DFT results

Formula & Case & Functional & Remark & Result \\
\hline
Si(100)-(2×1), with one H on each dimer atom & etch step (*Si)2(*SiH)SiH + H2O(g) + H2O(g) → (*Si)2(*SiH)Si(OH) + H2(g) + H2O(g) (H2O replacing H, with a second H2O as the proton's relay), 1.18 nm² cell & HSE06-D3(BJ)//r²SCAN+rVV10 & r2SCAN+rVV10 missed its lab check on barriers & E(TS) − E(adsorbed state) 1.29 eV; relative energy of the transition state, with the separated reactants as zero 0.70 eV; transition-state energy relative to the adsorbed products 1.64 eV; overall barrier height with desorption, max(Ej − Ei) for state j after state i 1.29 eV \\
α-cristobalite SiO2(101) with 4.9 Si-CH3 per nm² & etch step (*O)3Si(CH3) + H2O(g) → (*O)3Si(OH) + CH4(g) (H2O replacing CH3), periodic slab with a lateral area of 1.63 nm² & HSE06-D3(BJ)//r²SCAN+rVV10 & r2SCAN+rVV10 missed its lab check on barriers & E_act (adsorbed reactants → TS) 2.37 eV; transition-state energy minus the sum of the isolated reactant energies 2.05 eV; backward activation energy Ea,b (adsorbed products as reference) 3.24 eV; overall barrier height (greatest energy of any state above any preceding one, desorption steps included) 2.37 eV \\
H-terminated Si(001)-(2×1) apart from the reaction site, with one Ge atom in the nearest equivalent top-layer site not bonded to the reaction site & reaction Si2H6(g) → SiH3* + SiH3* (dissociative adsorption) at the two atoms of one dimer (bare Si and bare Si), 2.36 nm² slab cell & r²SCAN+rVV10 & this method missed its lab check on barriers & barrier height referenced to the adsorbed state 0.40 eV; ΔE‡ measured from the infinitely separated reactants -0.02 eV; reverse reaction barrier 2.67 eV; overall energy barrier (largest rise from any state to a later one) 0.40 eV \\